We ran HSE06 on Ga on Zn's site next to N on O's site in wurtzite ZnO (P63mc) (in its lowest form at each charge) (remark: not checked against measurements) and found that its minimum principal component of the elastic dipole tensor, charge state +1, Fermi level at the valence band maximum (positive for expansion) is -0.8 eV, its intermediate principal value of the force dipole tensor (elastic dipole, positive for dilation of the crystal) in the +1 charge state, E_F at the valence band top is 3.5 eV and its largest principal value of the elastic dipole tensor in charge state +1 with the Fermi level at the VBM (positive for lattice expansion) is 3.5 eV.

When the Ti–C complex (Ti_Zr–C_O) in baddeleyite (zirconia) (in its lowest form at each charge) is calculated with r2SCAN (remark: not checked against measurements), the minimum principal component of the elastic dipole tensor, charge state -2, Fermi level at the valence band maximum (positive for expansion) is -1.9 eV, the intermediate principal value of the force dipole tensor (elastic dipole, positive for dilation of the crystal) in the -2 charge state, E_F at the valence band top is 1.8 eV and the largest principal value of the elastic dipole tensor in charge state -2 with the Fermi level at the VBM (positive for lattice expansion) is 8.8 eV.

When the Be–B complex (Be_Al–B_Al) in aluminum nitride (in its lowest form at each charge) is calculated with DD-r²SCAN (remark: not checked against measurements), the lowest principal value of the force dipole tensor at defect charge q = 0 (positive when it dilates the crystal) is -18.0 eV, the intermediate eigenvalue of the elastic dipole tensor in charge state 0 (positive for lattice expansion) is -16.3 eV and the elastic dipole tensor, max. principal value (q = 0, > 0 for expansion) is -10.9 eV.

When the Sb interstitial (Sb_i) in cubic boron arsenide (in the lowest form on its migration path) is calculated with PBEsol (remark: not checked against measurements), the minimum principal component of the elastic dipole tensor, charge state +1, Fermi level at the valence band maximum (positive for expansion) is 25.0 eV, the intermediate principal value of the force dipole tensor (elastic dipole, positive for dilation of the crystal) in the +1 charge state, E_F at the valence band top is 29.6 eV and the largest principal value of the elastic dipole tensor in charge state +1 with the Fermi level at the VBM (positive for lattice expansion) is 46.7 eV.

When the vacancy–Li complex (Vac_O–Li_Be) in wurtzite beryllium oxide (in its lowest form at each charge) is calculated with HSE06 (remark: not checked against measurements), the lowest principal value of the force dipole tensor at defect charge q = 0 (positive when it dilates the crystal) is 5.0 eV, the intermediate eigenvalue of the elastic dipole tensor in charge state 0 (positive for lattice expansion) is 6.2 eV and the elastic dipole tensor, max. principal value (q = 0, > 0 for expansion) is 6.9 eV.

We ran HSE06 on the S–Be complex (S_O–Be_Ga) in monoclinic gallium oxide (in its lowest form at each charge) (remark: not checked against measurements) and found that its minimum principal component of the elastic dipole tensor, charge state +1, Fermi level at the valence band maximum (positive for expansion) is -7.8 eV, its intermediate principal value of the force dipole tensor (elastic dipole, positive for dilation of the crystal) in the +1 charge state, E_F at the valence band top is 3.9 eV and its largest principal value of the elastic dipole tensor in charge state +1 with the Fermi level at the VBM (positive for lattice expansion) is 12.3 eV.

When the Cr–Au complex (Cr_i–Au_Si) in silicon (in its lowest form at each charge) is calculated with HSE06, the minimum principal component of the elastic dipole tensor, charge state -1, Fermi level at the valence band maximum (positive for expansion) is 1.8 eV, the intermediate principal value of the force dipole tensor (elastic dipole, positive for dilation of the crystal) in the -1 charge state, E_F at the valence band top is 7.5 eV and the largest principal value of the elastic dipole tensor in charge state -1 with the Fermi level at the VBM (positive for lattice expansion) is 10.1 eV.

We ran r2SCAN on the F–Al complex (F_O–Al_Zr) in HZO (Pc, No. 7) (an ordered alloy, in its lowest form at each charge) (remark: not checked against measurements) and found that its lowest principal value of the force dipole tensor at defect charge q = 0 (positive when it dilates the crystal) is -8.3 eV, its intermediate eigenvalue of the elastic dipole tensor in charge state 0 (positive for lattice expansion) is -3.9 eV and its elastic dipole tensor, max. principal value (q = 0, > 0 for expansion) is 2.7 eV.

When a Ga-vacancy complex (Vac_Au–Ga_Au) in gold (in the lowest form on its migration path) is calculated with r2SCAN (remark: a rival form or path lies close; the same calculation in PBEsol missed its lab check), the lowest eigenvalue of the elastic dipole tensor (positive for lattice expansion) is -9.3 eV, the intermediate eigenvalue of the elastic dipole tensor (positive for lattice expansion) is -8.8 eV and the maximum eigenvalue of the elastic dipole tensor P_ij (positive = expansive) is -8.8 eV.

We ran DD-r²SCAN on Ca on Y's site next to Zr on Y's site in cubic Y2O3 (Ia-3) (in its lowest form at each charge) (remark: not checked against measurements) and found that its lowest principal value of the force dipole tensor at defect charge q = 0 (positive when it dilates the crystal) is -6.7 eV, its intermediate eigenvalue of the elastic dipole tensor in charge state 0 (positive for lattice expansion) is -5.3 eV and its elastic dipole tensor, max. principal value (q = 0, > 0 for expansion) is -3.5 eV.

When the Si–Si complex (Si_As–Si_As) in gallium arsenide (in its lowest form at each charge) is calculated with HSE06 (remark: the pair may not be bound), the minimum principal component of the elastic dipole tensor, charge state -2, Fermi level at the valence band maximum (positive for expansion) is -0.3 eV, the intermediate principal value of the force dipole tensor (elastic dipole, positive for dilation of the crystal) in the -2 charge state, E_F at the valence band top is -0.1 eV and the largest principal value of the elastic dipole tensor in charge state -2 with the Fermi level at the VBM (positive for lattice expansion) is -0.1 eV.

We ran DD-r²SCAN on the Be–As complex (Be_C–As_C) in diamond (carbon) (in its lowest form at each charge) and found that its minimum principal component of the elastic dipole tensor, charge state +1, Fermi level at the valence band maximum (positive for expansion) is 5.9 eV, its intermediate principal value of the force dipole tensor (elastic dipole, positive for dilation of the crystal) in the +1 charge state, E_F at the valence band top is 44.9 eV and its largest principal value of the elastic dipole tensor in charge state +1 with the Fermi level at the VBM (positive for lattice expansion) is 44.9 eV.

When N on O's site next to N on O's site in MgO (Fm-3m) (in its lowest form at each charge) is calculated with r2SCAN (remark: the supercell may bias an open shell's anisotropy; not checked against measurements), the minimum principal component of the elastic dipole tensor, charge state +3, Fermi level at the valence band maximum (positive for expansion) is 20.8 eV, the intermediate principal value of the force dipole tensor (elastic dipole, positive for dilation of the crystal) in the +3 charge state, E_F at the valence band top is 21.0 eV and the largest principal value of the elastic dipole tensor in charge state +3 with the Fermi level at the VBM (positive for lattice expansion) is 27.8 eV.

We ran HSE06 on Y on Al's site next to a vacancy of O in alpha-Al2O3 (R-3c) (in its lowest form at each charge) (remark: not checked against measurements) and found that its lowest principal value of the force dipole tensor at defect charge q = 0 (positive when it dilates the crystal) is 8.4 eV, its intermediate eigenvalue of the elastic dipole tensor in charge state 0 (positive for lattice expansion) is 18.3 eV and its elastic dipole tensor, max. principal value (q = 0, > 0 for expansion) is 19.5 eV.

We ran r2SCAN on the H–S complex (H_i–S_N) in boron nitride (F-43m, No. 216) (in its lowest form at each charge) (remark: not checked against measurements) and found that its lowest principal value of the force dipole tensor at defect charge q = 0 (positive when it dilates the crystal) is 31.9 eV, its intermediate eigenvalue of the elastic dipole tensor in charge state 0 (positive for lattice expansion) is 31.9 eV and its elastic dipole tensor, max. principal value (q = 0, > 0 for expansion) is 32.2 eV.

We ran DD-r²SCAN on the Be–B complex (Be_Si–B_C) in 4H-silicon carbide (in its lowest form at each charge) (remark: not checked against measurements) and found that its minimum principal component of the elastic dipole tensor, charge state -1, Fermi level at the valence band maximum (positive for expansion) is -0.2 eV, its intermediate principal value of the force dipole tensor (elastic dipole, positive for dilation of the crystal) in the -1 charge state, E_F at the valence band top is 7.5 eV and its largest principal value of the elastic dipole tensor in charge state -1 with the Fermi level at the VBM (positive for lattice expansion) is 11.9 eV.